First-principles data

| Formula | Space group | Method | Calculated E_g [eV] |
|---|---|---|---|
| CeOBr2 | P6_3/mmc | DFT-HSE06 | 1.97 |
| Nb-Ni-Zn compound NbNi4Zn3 | R-3m | DFT-r2SCAN | 0.00 |
| RbInH2 | Pnma | DFT-HSE06 | 2.00 |
| Rb3B6O10Br | R3m | DFT-HSE06 | 6.56 |
| C17H12Cl2N2O2S2 | P-1 | r2SCAN+rVV10 | 2.59 |
| uranium americium sulfide (UAmS3) | Pnma | DFT-HSE06 | 0.22 |
| ordered Ca3In0.5Ga0.5 | I4/mmm | DFT-r2SCAN | 0.00 |
| sphene (calcium titanium silicate) | C2/c | DFT-HSE06 | 4.69 |